DFT results

bromellite (BeO), diffusion of the F_O-V_O complex, path: the lowest for long-range travel within one plane, charge +1
functional: hybrid DFT (HSE06)
remark: a rival form or path lies close; not checked against measurements
activation volume for migration (positive when the barrier increases with pressure): 4.3 Å³
rate of change of the diffusion barrier with equibiaxial tensile strain in the (001) plane: -115 meV/%
minimum strain derivative of the migration barrier over orientations, uniaxial stress along [100] (tensile strain positive): -63 meV/%
max. dE_m/dε over orientations (uniaxial stress ∥ [100], tensile ε > 0): -3 meV/%

bixbyite Y2O3, diffusion of the Mg_Y-V_Y complex, path: the lowest for long-range travel, charge -4
functional: DFT-PBEsol
remark: the pair may not be bound; a rival form or path lies close; not checked against measurements
activation volume for migration (positive when the barrier increases with pressure): -4.2 Å³
strain derivative of the migration barrier for biaxial strain in the (001) plane (tensile positive), minimum over orientations: -36 meV/%
highest slope of migration energy vs. tensile biaxial strain in the (001) plane among hop orientations: 186 meV/%
minimum strain derivative of the migration barrier over orientations, uniaxial stress along [110] (tensile strain positive): -51 meV/%
max. dE_m/dε over orientations (uniaxial stress ∥ [110], tensile ε > 0): 100 meV/%

ZnO, diffusion of the S_O-V_O complex, path: the lowest for long-range travel within one plane, charge +2
functional: DFT-PBEsol
remark: a rival form or path lies close; not checked against measurements
activation volume for migration (positive when the barrier increases with pressure): -5.1 Å³
rate of change of the diffusion barrier with equibiaxial tensile strain in the (001) plane: 74 meV/%
minimum strain derivative of the migration barrier over orientations, uniaxial stress along [100] (tensile strain positive): -18 meV/%
max. dE_m/dε over orientations (uniaxial stress ∥ [100], tensile ε > 0): 82 meV/%